The Be(Ga)–Li(Ga) center in monoclinic Ga₂O₃ (charge 0, spin 1/2, on the Ga site with 4 O at a mean 1.84 Å and the Ga site with 4 O at a mean 1.84 Å, about C1 symmetry, nucleus: Ga with 6 O at 1.94 to 2.09 Å, 3.23 Å from the atom with the most spin) was studied in r²SCAN on HSE06 geometries (remark: the isotropic part lacks core polarization; in a test radical the isotropic part was over 25% off the all-electron value), where its ⁶⁹Ga isotropic hyperfine coupling equals -21.8 MHz and its ⁶⁹Ga anisotropic hyperfine parameter b (A∥ = a + 2b) equals 0.44 MHz.

The P(C)–V(C) center in 4H-SiC (4H polytype, charge +1, Cs symmetry, atom: the defect's P, with 4 Si as neighbours) was studied in HSE06 at r²SCAN's lattice, where its Einstein wavenumber ν̃_E in the stiffest direction with the remaining atoms held fixed equals 467 cm⁻¹.

Within RPBE//r²SCAN+rVV10, the reaction O-H* + O-NbCl4* → (O)2NbCl3* + HCl (later ligand exchange; following O-H* + NbCl5 → O-NbCl4* + HCl; the grafted Nb is bonded to one O and one OH of the surface) on amorphous SiO₂ with 4.1×10¹⁴ OH/cm² (1.45 nm² cell) (remark: r2SCAN+rVV10 missed its lab check on barriers; a higher saddle may lie on the way; one patch of a glass that a learned potential made) is found to have an activation energy barrier (Ea) of 0.50 eV, a reverse barrier from the adsorbed products of 0.26 eV and a max(Ej − Ei) over all states i and later states j of the reaction path, including the desorbed state of 0.50 eV.

An O atom (bonded to 2 Ga and 1 Zn; 3.28 Å from the defect) at an O vacancy (charge +2; the missing O was bonded to 3 In and 1 Ga; nearest metals In at 2.4 Å, In at 2.4 Å, In at 2.5 Å, Ga at 2.6 Å and Ga at 2.6 Å) in amorphous indium gallium zinc oxide with an atomic ratio of In:Ga:Zn = 2:3:1 was studied in DFT-r2SCAN (remark: such values missed their lab check; a learned potential made the glass; includes a lasting rearrangement of the glass), where its nuclear quadrupole coupling constant C_Q of ¹⁷O equals 5.40 MHz and its quadrupole asymmetry parameter η equals 0.82.

The reaction Si-Si + CH3OH → Si-OCH3 + H-Si of one molecule with one Si-Si bond in a-SiC:H (42 at.% H, Si₄₀C₄₄H₆₀) (at one 2.47 Å bond picked as typical, with the attacked Si bonded to 3 C and 1 Si, and the leaving Si to 3 C and 1 Si at angles of 101°, 110° and 119° to the bond, in the product) was studied in r²SCAN+rVV10 (remark: the glass is a bond-switching model), where its distance of the leaving Si from the Si under attack equals 3.60 Å, its interatomic distance from the attacked Si center to the O of the reacting molecule equals 1.65 Å, its O(molecule)–H(transferred) distance equals 2.07 Å and its internuclear distance r from the migrating H to the leaving-group Si equals 1.46 Å.

The reaction H2O(g) → OH* + H* (dissociative adsorption) at facing atoms of two dimer rows (bare Si and bare Si) on clean Si(001)-2×1 (2.36 nm² cell) was studied in r²SCAN+rVV10 (remark: not checked against measurements; a state with two lone dangling bonds may have a lower, spin-polarized form), where its E(product) − E(separated reactants) equals -2.57 eV.

Within LAK on r²SCAN geometries, an O atom (bonded to 2 In and 1 Ga; 2.93 Å from the defect) at interstitial H (charge -1; as a hydroxyl; nearest metals In at 2.4 Å, Zn at 2.4 Å, In at 2.5 Å, Ga at 2.6 Å and In at 3.1 Å) in amorphous indium gallium zinc oxide with an atomic ratio of In:Ga:Zn = 3:2:1 (remark: such values missed their lab check; a learned potential made the glass; metals trap two of the electrons, and in HSE06 such forms are almost never as stable as charge +1) is found to have a nuclear quadrupole coupling constant C_Q of ¹⁷O of 4.52 MHz.

WOF₄(a) → WOF₃(a) + F(a) on Si-terminated t-WSi₂(112) predosed to a coverage of 5.6 I atoms/nm² (1.24 nm² cell) was studied in harmonic transition-state theory on r²SCAN+rVV10//rev-vdW-DF2 (remark: the same calculation in rev-vdW-DF2 missed its lab check on clean surfaces' barriers; the surface itself rearranges; the layer has a lower arrangement that the search missed; the layer rearranges into a higher form than its reference, and a lower one may exist; may include a further rebuilding of the surface; may be too fast, as any rise to the separated fragments isn't counted), where its log10 kf(200 °C) in s⁻¹ equals 1.0, its log10 kf(300 °C) in s⁻¹ equals 2.9 and its log10 kf(400 °C) in s⁻¹ equals 4.3.

Within HISS, H_i near the SiO₂/Si₀.₇₅Ge₀.₂₅(110) interface, Si₀.₇₅Ge₀.₂₅ strained to Si (9.4 Å into the Si0.75Ge0.25 from interface 2, bonded to 1 Ge + 1 Si at charge +1, bonded to 1 Si at charge -1) (remark: one site in one model; shallow levels aren't counted; includes a wider rearrangement of the stack; its depth differs with its charge) is found to have a stable charge state q at EF = EV (Si₀.₇₅Ge₀.₂₅) of 1 e and a charge state with the lowest formation energy for EF at the CBM of Si₀.₇₅Ge₀.₂₅ of -1 e.

Within HSE06//r²SCAN+rVV10, the reaction H2O(g) → O(surface) + H2(g) on 7.2 O per nm² adsorbed on fully H-capped Ge(111) (one H on every topmost Ge) (1.25 nm² cell) (remark: r2SCAN+rVV10 missed its lab check on metals) is found to have an average ΔE of reaction over the coverage range from zero to the present coverage of 0.12 eV.

the dissociation of gaseous Cr(OAc)₃ into Cr(OAc)₂ and OAc was studied in PBE0-D3(BJ)//ωB97X-D3(BJ) (remark: not checked against measurements), where its 0 K bond dissociation energy equals 3.36 eV.

Interstitial Ag in α-Al2O3 (R-3c) (in its lowest form at each charge) was studied in DFT-r2SCAN (remark: not checked against measurements), where its trace of the relaxation volume tensor for q = +2, EF at the VBM equals 19.6 Å³ and its V_rel (q = +2, EF = CBM) equals 35.5 Å³.